DFT results

Formula & Symmetry & System & Functional & Remark & Result & measured \\
\hline
Li6Si2O7 & P-421m & electrons & HSE06 + SOC & - & peak relaxation-time-normalized power factor at 300 K 3.3 ×10¹⁰ W/(m K² s); peak relaxation-time-normalized power factor at 600 K 9.1 ×10¹⁰ W/(m K² s); peak relaxation-time-normalized power factor at 900 K 17 ×10¹⁰ W/(m K² s) & - \\
titanium vanadium oxide Ti2VO4 & Fdd2 & temp. 300 K & r²SCAN+U & - & Λ_median of heat-carrying phonons 40 nm; median velocity of the phonons responsible for heat conduction 4.0 km/s; median heat-carrier lifetime 8.8 ps & - \\
Sc4SbTe3 & I4/mmm & - & r²SCAN & - & ω_p 4.0 eV; square root of the mean-square Fermi velocity 0.53 ×10⁶ m/s; N(E_F) for both spins 0.56 per eV per atom; total e–ph coupling constant 0.40; λ_tr 0.57; λ_tr-weighted median phonon energy 14 meV & - \\
hafnium zirconium selenide HfZr2Se6 & P-3m1 & - & r²SCAN+rVV10 & - & maximum phonon frequency 267 cm⁻¹; average phonon wavenumber 146 cm⁻¹; Debye temperature from the mean phonon frequency 279 K; largest phonon band gap 0 cm⁻¹; ZPVE 27.1 meV atom⁻¹; isochoric specific heat capacity (298 K) 0.257 J/(g K) & - \\
ThSrP2S8 & P4_2/mbc & temp. 300 K & r²SCAN+rVV10 & - & phonon frequency below which 50% of the heat is carried for a grain size of 100 nm 34 cm⁻¹; phonon frequency below which 90% of the heat is carried for a grain size of 100 nm 89 cm⁻¹ & - \\
hafnium zirconium oxide Hf3ZrO8 & P1 & - & r²SCAN & signs depend on the cell's orientation & SHG coefficient d33 0.15 pm/V; SHG coefficient d12 0.10 pm/V; SHG coefficient d32 0.06 pm/V; SHG coefficient d13 0.06 pm/V & - \\
ScNaGe2O6 pyroxene & - & holes in the valence band & HSE06 + SOC & - & peak relaxation-time-normalized power factor at 300 K 9.4 ×10¹⁰ W/(m K² s); peak relaxation-time-normalized power factor at 600 K 16 ×10¹⁰ W/(m K² s); peak relaxation-time-normalized power factor at 900 K 18 ×10¹⁰ W/(m K² s) & - \\
NaGd(SO4)2·H2O & P3_221 & - & r²SCAN & has imaginary modes & most imaginary phonon frequency -152 cm⁻¹; maximum phonon frequency 3801 cm⁻¹; zone-center wavenumber ν_LO of the highest longitudinal mode 3801 cm⁻¹ & - \\
yttrium cobalt germanide YCoGe2 & Cmcm & - & r²SCAN & - & ΔV_ZP/V_static 0.41 % of volume; mean atomic volume V_at (T = 300 K) 17.70 Å^3/atom; crystal density (300 K) 6.87 g/cc; static bulk modulus 113 GPa; bulk modulus K at T = 0 K 111 GPa; bulk modulus K at T = 300 K 109 GPa & - \\
SmCuP2 & I4/mmm & - & r²SCAN + SOC & The undoped crystal's own electrons and holes change the coefficient by 10 μV/K or more up to 10²¹ per cm³ at 300 K, up to 10²¹ at 600 K and up to 10²¹ at 900 K, and the second set's often at heavier doping and lower temperature too. Those values, of which some even have their sign reversed, hang on the overlap, and on giving electrons and holes the same relaxation time. r2SCAN can close a real gap. In the DFT code and without spin-orbit coupling, HSE06 gives these bands no gap & number density of carriers of each sign without doping at 300 K 2.3e+21 cm^-3; number density of carriers of each sign without doping at 600 K 2.3e+21 cm^-3; number density of carriers of each sign without doping at 900 K 2.3e+21 cm^-3 & - \\
FeNiLaCaO6 & Pc & temp. 600 K & r²SCAN+U & - & κ_lat 2.1 W m-1 K-1; κ_lat without phonon-isotope scattering 2.1 W m-1 K-1; lattice thermal conductivity κ_L for 100 nm grains 1.8 W m-1 K-1; thermal diffusivity due to phonons 0.59 mm²/s; C_V/V 3.53 MJ/(m³ K); heat-capacity-weighted mean anharmonic linewidth relative to frequency (%) 6.7 & - \\
tantalum sulfide Ta2S3 & P6_322 & - & r²SCAN & - & pressure derivative of the highest mode frequency 4.3 cm-1/GPa; Grüneisen parameter of the highest-frequency mode 1.20; minimum mode Grüneisen parameter for frequencies at or above 50 cm-1 0.33; K 116 GPa & - \\
barium strontium calcium telluride Ba3SrCa2Te6 & C2/m & - & r²SCAN and r²SCAN+rVV10 & - & highest polar LO phonon frequency 194 cm⁻¹ & - \\
eveite Mn2AsO5H & - & - & r²SCAN+U and HSE06 & - & optical dielectric constant 2.94; ionic part of the relative permittivity 4.26; refractive index 1.71; double refraction 0.039; reflectance in the transparent region below the gap 0.069; α_e 11.0 Å³ per formula unit & refractive index = 1.715 (eveite, at 589 nm, orthorhombic crystal), size of the birefringence = 0.032 (eveite, at 589 nm) \\
ilmenite-type lithium metaarsenate & - & - & r²SCAN & - & electron Fröhlich parameter α_e 1.96; electron polaron binding energy 168 meV; electron-polaron mass m_pol 0.81 m_e; α_h 6.30; average ħω_LO 84 meV & - \\
CaAsS3 & P2_1/c & - & HSE06 & - & optical dielectric constant 5.17; refractive index 2.27; double refraction 0.054; reflectance in the transparent region below the gap 0.151; α_e 16.3 Å³ per formula unit & - \\
dysprosium copper sulfide DyCuS2 & Pnma & temp. 300 K & r²SCAN & - & lattice contribution to the thermal conductivity parallel to a 2.0 W m-1 K-1; κ_L,b 2.5 W m-1 K-1; κ_ph ∥ c 1.8 W m-1 K-1 & - \\
lead chloride iodide & Pnma & - & r²SCAN+rVV10 & without LO-TO splitting & maximum zone-center phonon frequency (no LO-TO splitting) 187 cm⁻¹ & - \\
intermetallic CaAgBi & P6_3/mmc & n-type conduction & r²SCAN + SOC & The undoped crystal's own electrons and holes change the coefficient by 10 μV/K or more up to 10²⁰ per cm³ at 300 K, up to 10²¹ at 600 K and up to 10²¹ at 900 K, and the second set's often at heavier doping and lower temperature too. Those values hang on the overlap, and on giving electrons and holes the same relaxation time. r2SCAN can close a real gap. HSE06 gives these bands no gap & peak relaxation-time-normalized power factor at 300 K 9.9 ×10¹⁰ W/(m K² s); peak relaxation-time-normalized power factor at 600 K 32 ×10¹⁰ W/(m K² s); peak relaxation-time-normalized power factor at 900 K 61 ×10¹⁰ W/(m K² s) & - \\
CdCu2GeSe2S2 & C2 & n-type conduction & r²SCAN + SOC & The undoped crystal's own electrons and holes change the coefficient by 10 μV/K or more up to 10¹⁸ per cm³ at 600 K and up to 10¹⁹ at 900 K, and the second set's often at heavier doping and lower temperature too. Those values hang on the gap, and on giving electrons and holes the same relaxation time. r2SCAN usually makes a gap too narrow. HSE06 gives these bands a gap of 1.18 eV & thermoelectric power (TEP) at 900 K with doping of 1e+18 per cubic centimetre -183 uV/K; thermoelectric power (TEP) at 900 K with doping of 1e+19 per cubic centimetre -183 uV/K; thermoelectric power (TEP) at 900 K with doping of 1e+20 per cubic centimetre -107 uV/K & - \\
Ni4Y3B4C3 & I4/mmm & - & r²SCAN & - & √⟨u_c²⟩ of C at 298 K 0.069 Å; 298 K rms displacement ⟨u_⊥c²⟩^(1/2) of carbon atoms 0.070 Å & - \\
CdMgSeS & R3m & - & r²SCAN+rVV10 & - & E above hull 68 meV atom⁻¹; energy of cohesion 3.38 eV/atom; calculated density 4.05 g/cc & - \\
cadmium zinc selenide CdZnSe2 & R3m & holes in the valence band & r²SCAN + SOC & - & thermoelectric power (TEP) at 600 K with doping of 1e+18 per cubic centimetre 582 uV/K; thermoelectric power (TEP) at 600 K with doping of 1e+19 per cubic centimetre 387 uV/K; thermoelectric power (TEP) at 600 K with doping of 1e+20 per cubic centimetre 215 uV/K; thermoelectric power (TEP) at 600 K with doping of 1e+21 per cubic centimetre 88 uV/K & - \\
NaCl-type calcium telluride & - & n-type conduction & HSE06 + SOC & - & thermoelectric power (TEP) at 900 K with doping of 1e+18 per cubic centimetre -621 uV/K; thermoelectric power (TEP) at 900 K with doping of 1e+19 per cubic centimetre -424 uV/K; thermoelectric power (TEP) at 900 K with doping of 1e+20 per cubic centimetre -232 uV/K; thermoelectric power (TEP) at 900 K with doping of 1e+21 per cubic centimetre -81 uV/K & - \\